ordered Mg0.5Cd0.5Se in P-4m2, tetragonal
functional: r²SCAN+rVV10
ratio of bulk modulus to shear modulus: 3.33
speed of longitudinal sound waves: 4.03 km s⁻¹
shear wave velocity: 1.86 km s⁻¹
average acoustic velocity: 2.10 km s⁻¹
Debye temperature (ΘD): 208 K
lower limit of lattice thermal conductivity: 0.48 W m-1 K-1

PtPd5Zr6 in P-1, triclinic
functional: r2SCAN
net spin moment: 0.00 μB/atom

C11H13N5O4 in P21
functional: r²SCAN+rVV10
electron effective mass m*: 6.80 m₀

SrCo4O8 in C2/m
functional: r²SCAN+U
maximum spin moment within an atomic sphere: 1.03 μ_B
mean spin-splitting energy over the uppermost 1 eV of the occupied bands: 0.024 eV
avg. spin splitting (CBM to CBM + 1 eV): 0.030 eV
relative energy of the lowest-lying non-altermagnetic spin structure (lowest altermagnet taken as zero): 0.0 meV per magnetic atom

Ir2La4Te in R-3m, rhombohedral
functional: r²SCAN+rVV10
mean Bader atomic volume of lanthanum: 27.4 Å³
mean Bader atomic volume of iridium: 34.3 Å³
mean Bader atomic volume of tellurium: 41.2 Å³

Fr2HBr in R-3m
functional: r²SCAN+rVV10
density-of-states mass of conduction electrons: 0.45 m₀
effective density of states in the conduction band at 300 K: 7.6e+18 cm^-3
energy separation to the next conduction band: 1.53 eV
hole effective mass: 4.9 m₀
hole density-of-states effective mass: 12 m₀
valence band effective density of states Nv at 300 K: 1e+21 cm^-3

RuCoScGe in F-43m, cubic
functional: r2SCAN
Ge 4s electron count per atom (filled states): 1.3
DOS-weighted average of E − EF over occupied Ge 4s states: -10.08 eV
Ge 4p electron count per atom (filled states): 3.0
DOS-weighted average of E − EF over occupied Ge 4p states: -4.48 eV

PdSnF6 in R-3
functional: r²SCAN shifted to the HSE06 gap
ordinary refractive index at 589 nm: 1.57
c-axis refractive index at 589 nm: 1.59

C8H6Cl2CuN2 in C2/m, monoclinic
functional: r²SCAN+rVV10
net spin moment: 0.00 μB/atom

CaPdP in P-6m2
functional: r2SCAN
mean Bader atomic volume of calcium: 13.5 Å³
mean Bader atomic volume of palladium: 22.6 Å³
mean Bader atomic volume of phosphorus: 23.5 Å³

LaCm2N3 in C2/m, monoclinic
functional: r2SCAN
mean Bader atomic volume of lanthanum: 19.1 Å³
average Bader volume of Cm: 18.1 Å³
mean Bader atomic volume of nitrogen: 15.2 Å³

K2Am2Ti3O10 in Fmm2
functional: r2SCAN
mh* (∥ c): 1.3 m₀
mh* (∥ a): 6.4 m₀

LaCsTe4 in P4/nbm, tetragonal
functional: r²SCAN+rVV10
centre of gravity of the occupied Te 5s states with respect to the top of the valence band: -11.03 eV
Te 5p electron count per atom (filled states): 4.4
centre of gravity of the occupied Te 5p states with respect to the top of the valence band: -2.52 eV

NaAgC2N2 in C2/c, monoclinic
functional: r2SCAN
energy separation between the two highest valence bands: 0.00 eV

C20H28N4NiO14 in P-1, triclinic
functional: r²SCAN+rVV10
B0: 25 GPa

InZr2(PO4)3 in R-3c
functional: r2SCAN
main component Vzz of the EFG tensor at In: -4.68 ×10²¹ V/m²
In quadrupolar asymmetry parameter ηQ: 0.00
In quadrupolar coupling constant CQ (absolute value): 87.3 MHz
highest pure quadrupole resonance frequency of indium: 14.5 MHz
main component Vzz of the EFG tensor at Zr: -2.28 ×10²¹ V/m²
Zr quadrupolar asymmetry parameter ηQ: 0.00